DFT results

GaTe, sheet, +1.5% equibiaxial in-plane strain by PBE → ionisation energy 5.27 eV
ordered MoS₁.₅Se₀.₅, sheet, εxx = +1.5%, other strain components zero, x ∥ shortest lattice vector by HSE06@PBE (remark: doubtful) → ionisation energy 5.69 eV